First-principles data

formula  space group  theory  theoretical band gap [eV]
Sn4AsP3  Pm-3m  r2SCAN meta-GGA  0.00